Nb4Ti (100) (space group C2/m, #12), 20.2 Å film by r2SCAN+rVV10 → work function 3.72 eV
AgDyTe2 (100) (space group P-421m, #113), 3.5 Å film by DFT (PBEsol) → work function 5.03 eV
Fe7Mn (100) (space group Cmmm, #65), 6.9 Å film by DFT (r2SCAN) → work function 3.66 eV
U2Ir2Sn (space group P4/mbm), (100) surface, 3.8 Å film by DFT (PBEsol) → work function 3.52 eV
Ag2La4O (001) (space group I4/mmm, #139), 15.1 Å film by DFT (PBEsol) → work function 2.47 eV
RuSbP (110) (space group Pmn21, #31), 10.6 Å film by HSEsol → work function 4.74 eV
Zr2NiZn3, (10-10) film, about 9 Å thick (on the ordered crystal's own axes), with Ag for the outermost Zn by DFT (r2SCAN) (remark: doubtful) → work function 3.74 eV
Pd5Se (010) (space group C2/m, #12), 4.3 Å film by HISS → work function 5.10 eV
Pd3Mg2Sb, (11-20) surface slab, about 9 Å thick (on the ordered crystal's own axes), with Li for the outermost Mg by hybrid DFT (HSE06) → work function 4.28 eV
VCrFe (space group P4/nmm), (100) surface, 7.1 Å film by DFT (PBEsol) (remark: doubtful) → work function 4.06 eV
NiCo (11-20) (space group P-6m2, #187), 6.1 Å film by DFT (PBEsol) → work function 4.57 eV
MoW2Nb (110) (space group Fm-3m, #225), 6.7 Å film by hybrid DFT (HSE06) → work function 4.78 eV
Y3GeTe2 (100) (space group Immm, #71), 8.4 Å film by r2SCAN+SOC → work function 3.34 eV
Al4Co5Fe, (110) surface slab, about 8 Å thick, with Ga for the outermost Al by vdW-DF2 → work function 5.11 eV
SnTa8 (100) (space group I4/mmm, #139), 19.6 Å film by DFT (r2SCAN) → work function 4.05 eV
Au6Ag2Zn3 (space group C2/m), (100) surface, 9.2 Å film by vdW-DF2 → work function 4.99 eV
Ag5ZrSc4 (110) (space group P4/mmm, #123), 7.1 Å film by DFT (PBEsol) → work function 3.65 eV
Sn3TaS6Se2, two-dimensional crystal by DFT (PBEsol) (remark: doubtful) → work function 5.41 eV
ZrSc2Mg2 (001) (space group I4/mmm, #139), 11.0 Å film by DFT (PBEsol) → work function 3.12 eV
Ga2CuPtCa (100) (space group I-4m2, #119), 6.2 Å film by r2SCAN+SOC → work function 3.78 eV
AgCuSb (space group P4/nmm), (001) surface, 12.6 Å film by WC → work function 4.48 eV
VNb2C2, (001) surface slab, about 11 Å thick (on the ordered crystal's own axes), with Cr for the outermost V by DFT (PBEsol) → work function 3.81 eV
Al3Zr5 (101) (space group I4/mcm, #140), 9.6 Å film by hybrid DFT (HSE06) → work function 3.74 eV [observed: Al3Zr5 (phase not stated): work function 3 eV (1550 K, approximate)]
GaZn2Rh (0001) (space group P63/mmc, #194), 7.9 Å film by r2SCAN+D3(BJ) → work function 4.26 eV
Ga2NiRhSr (100) (space group I-4m2, #119), 6.2 Å film by DFT (PBEsol) → work function 3.62 eV
SnCu2Sc2 (110) (space group Cmmm, #65), 3.9 Å film by DFT-LDA → work function 3.79 eV
MoVS4, neutral S vacancy (next to 2 Mo and 1 V) in a sheet, 36-atom cell by r2SCAN+SOC → work function 5.89 eV
MoVN2 (11-20) (space group P-6m2, #187), 5.6 Å film by hybrid DFT (HSE06) → work function 4.66 eV
NbNi3 (space group P63/mmc), (10-10) surface, 8.8 Å film by DFT (r2SCAN) → work function 4.49 eV
Pb3Ba (0001) (space group R-3m, #166), 14.3 Å film by HSE12s → work function 3.23 eV
Bi7La3, (010) surface slab, about 13 Å thick, with Sn for the outermost Bi by hybrid DFT (HSE06) → work function 3.36 eV
SrPd2Al (space group R-3m), (11-20) surface, 8.7 Å film by hybrid DFT (HSE06) → work function 3.47 eV